Calculated properties

Task: estimate the DFT-PBEsol result for a sheet of TaSe2 (+2% biaxial strain in its plane).
Answer: mean distance to the nearest neighbour 2.603 Å, height between the outermost atoms 3.297 Å, shortest distance from Se to its first shell of neighbours 2.603 Å and longest distance from Se to its first shell of neighbours 2.603 Å

Task: estimate the rev-vdW-DF2 result for SnReSe4 (P-6m2) (+3.6% [11-20]/[1-100] shear strain).
Answer: mean distance to the nearest neighbour 2.641 Å, shortest distance from Re to its first shell of neighbours 2.555 Å and longest distance from Re to its first shell of neighbours 2.577 Å

Task: estimate the DFT-PBE result for A-type Lu2O3 (P-3m1) (+1.6% uniaxial strain along [0001], other dimensions held).
Answer: mean distance to the nearest neighbour 2.222 Å, shortest distance from Lu to its first shell of neighbours 2.145 Å and longest distance from Lu to its first shell of neighbours 2.530 Å

Q: What does DFT-PBEsol give for Ba2InSbS5 (Cmc21) (on the lattice of Ba2InSbSe5)?
A: The mean distance to the nearest neighbour is 2.687 Å and the mean distance from the S site to its first shell of neighbours is 2.670 Å.

Task: estimate the DFT-r2SCAN result for PdAu3Ag (P3m1) (in the PdAu3In lattice).
Answer: mean distance to the nearest neighbour 2.739 Å and mean distance from the Ag site to its 8 nearest neighbours 2.925 Å

Task: estimate the DFT-PBE result for Ga3AsSb2 (Imm2) (uniaxially strained by +1% along [010], zero transverse strain).
Answer: mean distance to the nearest neighbour 2.572 Å, shortest distance from Ga to its first shell of neighbours 2.509 Å and longest distance from Ga to its first shell of neighbours 2.705 Å

Task: estimate the DFT-PBEsol result for GaScO3 (Cm) (+3.6% [001]/[010] shear strain).
Answer: mean distance to the nearest neighbour 1.937 Å, shortest distance from O to its first shell of neighbours 1.860 Å and longest distance from O to its first shell of neighbours 2.162 Å

Task: estimate the DFT-PBE result for InGa3Sb4 (Pm) (uniaxially strained by -4.5% along [001], zero transverse strain).
Answer: mean distance to the nearest neighbour 2.661 Å, shortest distance from Sb to its first shell of neighbours 2.614 Å and longest distance from Sb to its first shell of neighbours 2.824 Å

Q: What does DFT-PBEsol give for an ultrathin sheet of W2MoS6 (in-plane strain: -1%, biaxial)?
A: The mean distance to the nearest neighbour is 2.389 Å, the height between the outermost atoms is 3.158 Å, the shortest distance from S to its first shell of neighbours is 2.385 Å and the longest distance from S to its first shell of neighbours is 2.395 Å.

Q: What does DFT-PBEsol give for Hf2CS (P63/mmc) (in the Ti2CS lattice)?
A: The mean distance to the nearest neighbour is 2.233 Å and the mean distance from the Hf site to its 3 nearest neighbours is 2.161 Å.

Q: What does DFT-PBE give for an ultrathin sheet of WSeTe (in-plane strain: +1.6%, biaxial)?
A: The mean distance to the nearest neighbour is 2.631 Å, the height between the outermost atoms is 3.458 Å, the shortest distance from Te to its first shell of neighbours is 2.737 Å and the longest distance from Te to its first shell of neighbours is 2.737 Å.

Q: What does DFT-PBEsol give for NbWO5 (I4mm) (in the ZrWO5 lattice)?
A: The mean distance to the nearest neighbour is 1.909 Å and the mean distance from the Nb site to its 5 nearest neighbours is 1.972 Å.

Q: What does DFT-PBE give for an ultrathin sheet of ZrSnSe4?
A: The mean distance to the nearest neighbour is 2.715 Å, the height between the outermost atoms is 3.202 Å, the lattice constant a is 3.787 Å, the lattice constant b is 6.780 Å and the mean distance from the Se site to its 3 nearest neighbours is 2.737 Å.

Task: estimate the DFT-PBE result for NbVN2 (P3m1) (uniaxially strained by +2% along [1-100], zero transverse strain).
Answer: mean distance to the nearest neighbour 1.920 Å, shortest distance from V to its first shell of neighbours 1.853 Å and longest distance from V to its first shell of neighbours 1.956 Å

Q: What does DFT-r2SCAN give for a sheet of Sb2AsPS8?
A: The mean distance to the nearest neighbour is 2.158 Å, the height between the outermost atoms is 4.117 Å, the lattice constant a is 5.767 Å, the lattice constant b is 8.595 Å and the mean distance from the S site to its first shell of neighbours is 2.114 Å.

Task: estimate the DFT-PBEsol result for FeGe2 (Fmmm) ((110) in-plane biaxial strain of +2%, no out-of-plane cell relaxation).
Answer: mean distance to the nearest neighbour 2.528 Å, shortest distance from Fe to its first shell of neighbours 2.490 Å and longest distance from Fe to its first shell of neighbours 2.561 Å